Simulation summary

DFT-r2SCAN run on amorphous InGaZnO_x (In/Ga/Zn molar ratio 4/1/1), O atom (bonded to 4 In; 3.15 Å from the defect) at an O vacancy with one H 2.9 Å away (charge -1; as H on metal; the missing O was bonded to 3 In and 1 Zn; the metals nearest to the vacant site are In at 1.9 Å, In at 2.1 Å, Zn at 2.2 Å, In at 2.2 Å and In at 3.6 Å) (remark: not checked against measurements; a learned potential made the glass; it may ionize in a larger cell; metals trap two of the electrons, and in HSE06 such forms are almost never as stable as charge +1; without the cell's charged background, about 0.2 eV higher per unit of positive charge; with the core hole its sign may differ) finished: initial-state oxygen 1s core-electron binding energy minus its mean value in the film without defects = 0.09 eV, change in the atom's initial-state O 1s binding energy on introducing the defect = 0.01 eV
DFT-r2SCAN run on amorphous In-Ga-Zn oxide (In:Ga:Zn = 1:4:1), O atom (bonded to 3 Ga; 2.86 Å from the defect) at interstitial H (charge -1; as H on metal; nearest metals Ga at 1.6 Å, Zn at 1.8 Å, Ga at 2.8 Å, Ga at 2.9 Å and Ga at 3.0 Å) (remark: not checked against measurements; a learned potential made the glass; usually not the lowest form at this charge; without the cell's charged background, about 0.2 eV higher per unit of positive charge; with the core hole its sign may differ) finished: initial-state oxygen 1s core-electron binding energy minus its mean value in the film without defects = 0.40 eV, change in the atom's initial-state O 1s binding energy on introducing the defect = -0.24 eV
DFT-r2SCAN run on amorphous In-Ga-Zn oxide (In:Ga:Zn = 1:3:6), O atom (bonded to 1 Ga and 3 Zn; 3.96 Å from the defect) at interstitial H (charge -1; as H on metal; nearest metals Zn at 1.6 Å, Zn at 1.8 Å, Zn at 2.6 Å, Ga at 2.9 Å and Ga at 3.4 Å) (remark: not checked against measurements; a learned potential made the glass; usually not the lowest form at this charge; includes a lasting rearrangement of the glass; without the cell's charged background, about 0.2 eV higher per unit of positive charge; with the core hole its sign may differ) finished: initial-state oxygen 1s core-electron binding energy minus its mean value in the film without defects = -0.10 eV, change in the atom's initial-state O 1s binding energy on introducing the defect = -0.04 eV
DFT-r2SCAN run on amorphous InGaZnO4 of low density (5.24 g/cm³), O atom (bonded to 3 In and 1 Zn; 3.14 Å from the defect) at an O vacancy holding one H (charge -1; as H on metal; the missing O was bonded to 2 In and 1 Zn; nearest metals In at 1.5 Å, In at 1.8 Å, Zn at 2.1 Å, Ga at 3.3 Å and Zn at 3.5 Å) (remark: not checked against measurements; a learned potential made the glass; it may ionize in a larger cell; metals trap two of the electrons, and in HSE06 such forms are almost never as stable as charge +1; without the cell's charged background, about 0.2 eV higher per unit of positive charge; with the core hole its sign may differ) finished: initial-state oxygen 1s core-electron binding energy minus its mean value in the film without defects = -0.26 eV, change in the atom's initial-state O 1s binding energy on introducing the defect = 0.03 eV
DFT-r2SCAN run on amorphous In-Zn oxide (In:Zn = 1:1), O atom (bonded to 3 In and 1 Zn; to 2 In and 1 Zn without the defect; 3.73 Å from the defect) at an O vacancy holding one H (charge +1; as H on metal; the missing O was bonded to 1 In and 3 Zn; nearest metals Zn at 2.0 Å, In at 2.2 Å, Zn at 2.3 Å, In at 3.0 Å and Zn at 3.1 Å) (remark: not checked against measurements; a learned potential made the glass; includes a lasting rearrangement of the glass; without the cell's charged background, about 0.2 eV higher per unit of positive charge; with the core hole its sign may differ) finished: initial-state oxygen 1s core-electron binding energy minus its mean value in the film without defects = 0.25 eV, change in the atom's initial-state O 1s binding energy on introducing the defect = 0.17 eV
DFT-r2SCAN run on amorphous Ga2O3, O atom (bonded to 3 Ga; 2.73 Å from the defect) at an O vacancy with one H 2.1 Å away (charge -1; as H on metal; the missing O was bonded to 3 Ga; the metals nearest to the vacant site are Ga at 1.4 Å, Ga at 1.6 Å, Ga at 2.2 Å, Ga at 3.2 Å and Ga at 3.6 Å) (remark: not checked against measurements; a learned potential made the glass; metals trap two of the electrons; without the cell's charged background, about 0.2 eV higher per unit of positive charge; with the core hole its sign may differ) finished: initial-state oxygen 1s core-electron binding energy minus its mean value in the film without defects = 0.13 eV, change in the atom's initial-state O 1s binding energy on introducing the defect = -0.05 eV
DFT-r2SCAN run on amorphous oxide of In and Zn in the atomic ratio 2:1, O atom (neighbours In at 2.01 Å (which has 5 O), In at 2.08 Å (5 O), In at 2.13 Å (6 O); 3.47 Å from the defect) at an O vacancy holding one H (charge +1; as H on metal; the missing O was bonded to 2 In and 1 Zn; nearest metals Zn at 1.8 Å, In at 2.1 Å, In at 2.6 Å, In at 3.7 Å and Zn at 3.8 Å) (remark: not checked against measurements; a learned potential made the glass; includes a lasting rearrangement of the glass; without the cell's charged background, about 0.2 eV higher per unit of positive charge; with the core hole its sign may differ) finished: initial-state oxygen 1s core-electron binding energy minus its mean value in the film without defects = -0.09 eV, change in the atom's initial-state O 1s binding energy on introducing the defect = -0.57 eV
DFT-r2SCAN run on amorphous In-Ga-Zn oxide (In:Ga:Zn = 2:3:1), O atom (bonded to 2 In and 1 Ga; 3.10 Å from the defect) at an O vacancy holding one H (charge +1; as H on metal; the missing O was bonded to 2 In and 2 Ga; nearest metals Ga at 1.9 Å, In at 2.3 Å, Ga at 2.5 Å, In at 2.8 Å and Ga at 3.6 Å) (remark: not checked against measurements; a learned potential made the glass; without the cell's charged background, about 0.2 eV higher per unit of positive charge; with the core hole its sign may differ) finished: initial-state oxygen 1s core-electron binding energy minus its mean value in the film without defects = -0.38 eV, change in the atom's initial-state O 1s binding energy on introducing the defect = 0.13 eV
DFT-r2SCAN run on amorphous oxide of Ga and Zn in the atomic ratio 1:1, O atom (bonded to 3 Ga and 1 Zn; 3.37 Å from the defect) at an O vacancy holding one H (charge +1; as H on metal; the missing O was bonded to 2 Ga and 2 Zn; nearest metals Ga at 1.8 Å, Ga at 2.1 Å, Zn at 2.4 Å, Zn at 2.4 Å and Zn at 3.5 Å) (remark: not checked against measurements; a learned potential made the glass; without the cell's charged background, about 0.2 eV higher per unit of positive charge; with the core hole its sign may differ) finished: initial-state oxygen 1s core-electron binding energy minus its mean value in the film without defects = 0.48 eV, change in the atom's initial-state O 1s binding energy on introducing the defect = 0.21 eV
DFT-r2SCAN run on amorphous oxide of In and Zn in the atomic ratio 1:2, O atom (bonded to 1 In and 3 Zn; 2.82 Å from the defect) at an O vacancy holding one H (charge +1; as H on metal; the missing O was bonded to 2 In and 2 Zn; nearest metals Zn at 1.9 Å, In at 2.0 Å, Zn at 2.3 Å, In at 2.4 Å and Zn at 3.3 Å) (remark: not checked against measurements; a learned potential made the glass; without the cell's charged background, about 0.2 eV higher per unit of positive charge; with the core hole its sign may differ) finished: initial-state oxygen 1s core-electron binding energy minus its mean value in the film without defects = -0.23 eV, change in the atom's initial-state O 1s binding energy on introducing the defect = 0.08 eV
DFT-r2SCAN run on amorphous oxide of Ga and Zn in the atomic ratio 5:1, O atom (bonded to 3 Ga; 3.20 Å from the defect) at interstitial H (charge +1; as a hydroxyl; nearest metals Ga at 2.4 Å, Ga at 2.5 Å, Ga at 2.9 Å, Ga at 3.0 Å and Ga at 3.0 Å) (remark: not checked against measurements; a learned potential made the glass; without the cell's charged background, about 0.2 eV higher per unit of positive charge; with the core hole its sign may differ) finished: initial-state oxygen 1s core-electron binding energy minus its mean value in the film without defects = 0.67 eV, change in the atom's initial-state O 1s binding energy on introducing the defect = 0.74 eV
DFT-r2SCAN run on amorphous oxide of Ga and Zn in the atomic ratio 1:2, O atom (neighbours Zn at 1.88 Å (which has 4 O), Zn at 1.98 Å (2 O), Zn at 2.01 Å (4 O), Zn at 2.12 Å (4 O); 3.12 Å from the defect) at an O vacancy with one H 2.6 Å away (charge -1; as H on metal; the missing O was bonded to 4 Zn; the metals nearest to the vacant site are Zn at 1.5 Å, Zn at 1.6 Å, Zn at 1.8 Å, Zn at 2.1 Å and Zn at 3.5 Å) (remark: not checked against measurements; a learned potential made the glass; metals trap two of the electrons, and in HSE06 such forms are almost never as stable as charge +1; without the cell's charged background, about 0.2 eV higher per unit of positive charge; with the core hole its sign may differ) finished: initial-state oxygen 1s core-electron binding energy minus its mean value in the film without defects = 0.40 eV, change in the atom's initial-state O 1s binding energy on introducing the defect = -0.42 eV
DFT-r2SCAN run on amorphous In-Ga-Zn oxide (In:Ga:Zn = 3:1:2), O atom (bonded to 3 In and 1 Zn; 3.57 Å from the defect) at an O vacancy (charge +2; the missing O was bonded to 4 In; nearest metals In at 2.3 Å, In at 2.4 Å, In at 2.5 Å, In at 2.6 Å and Ga at 3.5 Å) (remark: not checked against measurements; a learned potential made the glass; without the cell's charged background, about 0.2 eV higher per unit of positive charge; with the core hole its sign may differ) finished: initial-state oxygen 1s core-electron binding energy minus its mean value in the film without defects = -0.27 eV, change in the atom's initial-state O 1s binding energy on introducing the defect = 0.12 eV
DFT-r2SCAN run on amorphous oxide of In and Ga in the atomic ratio 1:5, O atom (bonded to 1 In and 2 Ga; 2.96 Å from the defect) at interstitial H (charge -1; as a hydroxyl; nearest metals Ga at 2.2 Å, Ga at 2.3 Å, In at 2.7 Å, Ga at 3.3 Å and Ga at 3.6 Å) (remark: not checked against measurements; a learned potential made the glass; the structure isn't a minimum in HSE06; it may ionize in a larger cell; metals trap two of the electrons, and in HSE06 such forms are almost never as stable as charge +1; without the cell's charged background, about 0.2 eV higher per unit of positive charge; with the core hole its sign may differ) finished: initial-state oxygen 1s core-electron binding energy minus its mean value in the film without defects = -0.04 eV, change in the atom's initial-state O 1s binding energy on introducing the defect = 0.01 eV
DFT-r2SCAN run on amorphous oxide of In and Ga in the atomic ratio 1:1, O atom (bonded to 4 In; to 2 In and 1 Ga without the defect; 2.53 Å from the defect) at interstitial H (charge -1; as H on metal; nearest metals Ga at 1.8 Å, In at 1.9 Å, In at 3.0 Å, In at 3.6 Å and In at 3.7 Å) (remark: not checked against measurements; a learned potential made the glass; usually not the lowest form at this charge; includes a lasting rearrangement of the glass; without the cell's charged background, about 0.2 eV higher per unit of positive charge; with the core hole its sign may differ) finished: initial-state oxygen 1s core-electron binding energy minus its mean value in the film without defects = -0.69 eV, change in the atom's initial-state O 1s binding energy on introducing the defect = -0.42 eV
DFT-r2SCAN run on amorphous oxide of In and Ga in the atomic ratio 1:2, O atom (bonded to 1 In and 3 Ga; 3.71 Å from the defect) at interstitial H (charge -1; as H on metal; nearest metals Ga at 1.5 Å, Ga at 2.5 Å, Ga at 3.0 Å, Ga at 3.1 Å and Ga at 3.3 Å) (remark: not checked against measurements; a learned potential made the glass; usually not the lowest form at this charge; without the cell's charged background, about 0.2 eV higher per unit of positive charge; with the core hole its sign may differ) finished: initial-state oxygen 1s core-electron binding energy minus its mean value in the film without defects = -0.36 eV, change in the atom's initial-state O 1s binding energy on introducing the defect = -0.33 eV
DFT-r2SCAN run on amorphous oxide of In and Zn in the atomic ratio 1:5, O atom (bonded to 4 Zn; 3.06 Å from the defect) at an O vacancy with one H 4.0 Å away (charge -1; as H on metal; the missing O was bonded to 4 Zn; the metals nearest to the vacant site are In at 1.9 Å, Zn at 2.0 Å, Zn at 2.0 Å, Zn at 2.0 Å and In at 3.2 Å) (remark: not checked against measurements; a learned potential made the glass; it may ionize in a larger cell; metals trap two of the electrons, and in HSE06 such forms are almost never as stable as charge +1; without the cell's charged background, about 0.2 eV higher per unit of positive charge; with the core hole its sign may differ) finished: initial-state oxygen 1s core-electron binding energy minus its mean value in the film without defects = 0.04 eV, change in the atom's initial-state O 1s binding energy on introducing the defect = 0.04 eV
DFT-r2SCAN run on amorphous In-Zn oxide (In:Zn = 1:3), O atom (bonded to 1 In and 3 Zn; 3.94 Å from the defect) at interstitial H (charge -1; as a hydroxyl; nearest metals Zn at 2.5 Å, Zn at 2.6 Å, Zn at 2.7 Å, Zn at 2.7 Å and Zn at 2.8 Å) (remark: not checked against measurements; a learned potential made the glass; it may ionize in a larger cell; metals trap two of the electrons, and in HSE06 such forms are almost never as stable as charge +1; includes a lasting rearrangement of the glass; without the cell's charged background, about 0.2 eV higher per unit of positive charge; with the core hole its sign may differ) finished: initial-state oxygen 1s core-electron binding energy minus its mean value in the film without defects = 0.17 eV, change in the atom's initial-state O 1s binding energy on introducing the defect = -0.12 eV
DFT-r2SCAN run on amorphous In2O3, O atom (bonded to 4 In; 2.83 Å from the defect) at an O vacancy (charge 0; the missing O was bonded to 4 In; nearest metals In at 2.0 Å, In at 2.1 Å, In at 2.3 Å, In at 2.8 Å and In at 3.4 Å) (remark: not checked against measurements; a learned potential made the glass; the structure isn't a minimum in HSE06; it may ionize in a larger cell; with the core hole its sign may differ) finished: initial-state oxygen 1s core-electron binding energy minus its mean value in the film without defects = 0.11 eV, change in the atom's initial-state O 1s binding energy on introducing the defect = 0.25 eV
DFT-r2SCAN run on amorphous oxide of In and Ga in the atomic ratio 3:1, O atom (bonded to 3 In; 2.80 Å from the defect) at interstitial H (charge -1; as H on metal; nearest metals In at 1.8 Å, In at 2.1 Å, In at 2.8 Å, In at 2.9 Å and In at 3.5 Å) (remark: not checked against measurements; a learned potential made the glass; usually not the lowest form at this charge; without the cell's charged background, about 0.2 eV higher per unit of positive charge; with the core hole its sign may differ) finished: initial-state oxygen 1s core-electron binding energy minus its mean value in the film without defects = -0.13 eV, change in the atom's initial-state O 1s binding energy on introducing the defect = 0.19 eV
DFT-r2SCAN run on amorphous In-Ga-Zn oxide (In:Ga:Zn = 1:2:1), O atom (bonded to 3 Ga; 3.51 Å from the defect) at interstitial H (charge -1; as a hydroxyl; nearest metals Zn at 2.5 Å, Zn at 2.5 Å, Ga at 2.6 Å, Ga at 2.6 Å and Ga at 2.9 Å) (remark: not checked against measurements; a learned potential made the glass; metals trap two of the electrons, and in HSE06 such forms are almost never as stable as charge +1; includes a lasting rearrangement of the glass; without the cell's charged background, about 0.2 eV higher per unit of positive charge; with the core hole its sign may differ) finished: initial-state oxygen 1s core-electron binding energy minus its mean value in the film without defects = 0.34 eV, change in the atom's initial-state O 1s binding energy on introducing the defect = 0.48 eV
DFT-r2SCAN run on amorphous InGaZnO_x (In/Ga/Zn molar ratio 1/3/2), O atom (bonded to 2 Ga and 1 Zn; 2.78 Å from the defect) (the lower in shift of 2 such) at interstitial H (charge +1; as a hydroxyl; nearest metals Ga at 2.3 Å, Ga at 2.4 Å, Zn at 2.5 Å, Zn at 2.9 Å and Ga at 3.1 Å) (remark: not checked against measurements; a learned potential made the glass; includes a lasting rearrangement of the glass; without the cell's charged background, about 0.2 eV higher per unit of positive charge; with the core hole its sign may differ) finished: initial-state oxygen 1s core-electron binding energy minus its mean value in the film without defects = 0.14 eV, change in the atom's initial-state O 1s binding energy on introducing the defect = 0.10 eV
DFT-r2SCAN run on amorphous InGaZnO_x (In/Ga/Zn molar ratio 2/1/2), O atom (bonded to 3 In and 1 Ga; 3.89 Å from the defect) at interstitial H (charge -1; as a hydroxyl; nearest metals Zn at 2.6 Å, In at 2.6 Å, In at 2.9 Å, In at 2.9 Å and In at 3.0 Å) (remark: not checked against measurements; a learned potential made the glass; it may ionize in a larger cell; metals trap two of the electrons, and in HSE06 such forms are almost never as stable as charge +1; without the cell's charged background, about 0.2 eV higher per unit of positive charge; with the core hole its sign may differ) finished: initial-state oxygen 1s core-electron binding energy minus its mean value in the film without defects = 0.26 eV, change in the atom's initial-state O 1s binding energy on introducing the defect = -0.17 eV
DFT-r2SCAN run on amorphous InGaZnO_x (In/Ga/Zn molar ratio 3/2/1), O atom (bonded to 1 In and 2 Ga; to 2 In and 2 Ga without the defect; 2.63 Å from the defect) at interstitial H (charge +1; as a hydroxyl; nearest metals Ga at 2.4 Å, Zn at 2.4 Å, Zn at 2.6 Å, In at 2.6 Å and In at 2.7 Å) (remark: not checked against measurements; a learned potential made the glass; without the cell's charged background, about 0.2 eV higher per unit of positive charge; with the core hole its sign may differ) finished: initial-state oxygen 1s core-electron binding energy minus its mean value in the film without defects = 0.07 eV, change in the atom's initial-state O 1s binding energy on introducing the defect = -0.28 eV
DFT-r2SCAN run on amorphous In-Zn oxide (In:Zn = 5:1), O atom (bonded to 3 In; to 4 In without the defect; 3.34 Å from the defect) at an O vacancy (charge 0; the missing O was bonded to 3 In; nearest metals In at 1.8 Å, In at 1.9 Å, In at 2.4 Å, Zn at 3.0 Å and In at 3.8 Å) (remark: not checked against measurements; a learned potential made the glass; with the core hole its sign may differ) finished: initial-state oxygen 1s core-electron binding energy minus its mean value in the film without defects = -0.20 eV, change in the atom's initial-state O 1s binding energy on introducing the defect = -0.20 eV
DFT-r2SCAN run on amorphous InGaZnO_x (In/Ga/Zn molar ratio 2/1/3), O atom (bonded to 2 Ga and 1 Zn; 3.63 Å from the defect) at an O vacancy (charge +2; the missing O was bonded to 1 Ga and 3 Zn; nearest metals Zn at 2.2 Å, Ga at 2.2 Å, Zn at 2.2 Å, Zn at 2.6 Å and Ga at 3.2 Å) (remark: not checked against measurements; a learned potential made the glass; includes a lasting rearrangement of the glass; without the cell's charged background, about 0.2 eV higher per unit of positive charge; with the core hole its sign may differ) finished: initial-state oxygen 1s core-electron binding energy minus its mean value in the film without defects = 0.49 eV, change in the atom's initial-state O 1s binding energy on introducing the defect = -0.06 eV
DFT-r2SCAN run on amorphous InGaZnO_x (In/Ga/Zn molar ratio 4/2/3), O atom (neighbours Ga at 1.94 Å (which has 3 O), Zn at 2.03 Å (4 O), In at 2.19 Å (5 O), In at 2.25 Å (6 O); 3.37 Å from the defect) at an O vacancy holding one H (charge -1; as H on metal; the missing O was bonded to 1 In, 1 Ga and 2 Zn; nearest metals Zn at 1.6 Å, Ga at 1.7 Å, Zn at 2.0 Å, In at 2.6 Å and Zn at 3.2 Å) (remark: not checked against measurements; a learned potential made the glass; it may ionize in a larger cell; metals trap two of the electrons, and in HSE06 such forms are almost never as stable as charge +1; without the cell's charged background, about 0.2 eV higher per unit of positive charge; with the core hole its sign may differ) finished: initial-state oxygen 1s core-electron binding energy minus its mean value in the film without defects = 0.53 eV, change in the atom's initial-state O 1s binding energy on introducing the defect = -0.41 eV
DFT-r2SCAN run on amorphous In-Ga-Zn oxide (In:Ga:Zn = 5:1:6), O atom (bonded to 1 In and 2 Zn; to 2 In and 2 Zn without the defect; 2.69 Å from the defect) at an O vacancy (charge +2; the missing O was bonded to 4 Zn; nearest metals Zn at 2.0 Å, Zn at 2.1 Å, Zn at 2.1 Å, Zn at 2.3 Å and Ga at 3.3 Å) (remark: not checked against measurements; a learned potential made the glass; without the cell's charged background, about 0.2 eV higher per unit of positive charge; with the core hole its sign may differ) finished: initial-state oxygen 1s core-electron binding energy minus its mean value in the film without defects = 0.07 eV, change in the atom's initial-state O 1s binding energy on introducing the defect = -0.20 eV
DFT-r2SCAN run on amorphous InGaZnO_x (In/Ga/Zn molar ratio 1/1/2), O atom (bonded to 1 In and 3 Zn; 3.83 Å from the defect) at interstitial H (charge -1; as a hydroxyl; nearest metals Zn at 2.4 Å, Zn at 2.5 Å, Zn at 2.5 Å, Ga at 2.5 Å and Zn at 2.9 Å) (remark: not checked against measurements; a learned potential made the glass; it may ionize in a larger cell; metals trap two of the electrons, and in HSE06 such forms are almost never as stable as charge +1; without the cell's charged background, about 0.2 eV higher per unit of positive charge; with the core hole its sign may differ) finished: initial-state oxygen 1s core-electron binding energy minus its mean value in the film without defects = 0.02 eV, change in the atom's initial-state O 1s binding energy on introducing the defect = -0.09 eV